According to DFT (PBEsol), the (11$\bar{2}$0) surface of trigonal Ga$_2$AlP$_3$ in P3m1 (3.9 Å film) has an ionization energy of 5.7 eV. According to DFT (r2SCAN), HfTaNbN3 in Cm (remark: doubtful: it includes the strain energy of another functional's geometry) has an energy of formation of -1.5 eV/atom. At the optB88-vdW level, tetragonal CoNiGeSi in P4mm (remark: doubtful: it includes the strain energy of another functional's geometry) shows an energy of formation of -0.2 eV/atom. At the DFT (r2SCAN) level, O substituting for N (next to 3 Al and 1 In) in InAlN2 in Pmn21 (12.5% O) shows a lattice constant a of 3.283 Å, a lattice constant b of 5.956 Å, a lattice constant c of 5.285 Å, a mean distance from the doped site to its 4 nearest neighbours of 2.076 Å and a change in volume per atom of 1.314 %. According to DFT (r2SCAN), neutral antisite tin on the germanium sublattice ($\mathrm{Sn_{Ge}}$) (next to 1 Ge and 3 Sn) in trigonal ordered Sn$_{0.5}$Ge$_{0.25}$Si$_{0.25}$ in P3m1 (32-atom cell) has a density of states within about 0.4 eV of the Fermi level of 0.113 states/eV per atom. At the vdW-DF2 level, the (11$\bar{2}$0) surface of wurtzite ZnS in P6$_3$mc (7.7 Å film) shows an ionization energy of 6.6 eV. Measurements on ZnS (phase not stated) find an ionisation energy of 7.5 eV. According to DFT (PBEsol), a film with its surfaces parallel to the (110) planes of InSb (about 9 Å thick, with P for the outermost Sb) has an electron affinity of 4.4 eV. At the optB88-vdW level, the (100) surface plane of tetragonal NdRh2Si2 in No. 139 (6.1 Å thick film) (remark: doubtful) shows a density of states within about 0.2 eV of the Fermi level of 0.619 states/eV per atom. According to DFT (PBE), monoclinic BeAlGaO$_4$ in P2$_1$/m has a mean electron mass of 0.41 m_e. According to DFT (PBE), monoclinic ordered In$_{0.6}$Al$_{0.4}$P in Cm has a lattice constant a of 7.068 Å, a lattice constant b of 4.081 Å and a lattice constant c of 16.86 Å. At the DFT (r2SCAN) level, a sheet of Sn3SSe5 in R3 (1 layer) (remark: doubtful) shows an ionization energy of 6.3 eV. At the DFT (r2SCAN) level, a neutral titanium vacancy ($\mathrm{V_{Ti}}$) (site 3 of 4) in monoclinic Ti$_3$CN$_2$ in C2/m (36-atom cell, from the pure elements) shows a defect formation energy of 5.3 eV. At the DFT (PBEsol) level, the (0 1 0) surface of alpha-HGaO$_2$ in Pnma (4.5 Å film) shows a surface energy of 1.2 J/m2. At the SCAN level, nickel-site silver ($\mathrm{Ag_{Ni}}$) (9-fold site) in hexagonal Ni$_2$Al$_5$ in P6$_3$/mmc (1 in 8) shows a density of states within about 0.4 eV of the Fermi level of 0.328 states/eV per atom. According to DFT (LDA), the (001) surface of LiI in Fm-3m (5.9 Å film) has an ionization energy of 6.3 eV. In experiments on LiI (Fm-3m), the ionisation energy is 7.3 eV (photoemission threshold). According to rigid-ion Morse (force field), the (1 0 0) surface of orthorhombic ordered Ba$_{0.5}$Ca$_{0.5}$ZrO$_3$ in Imm2 (8.8 Å film) has a surface energy of 2.0 J/m2.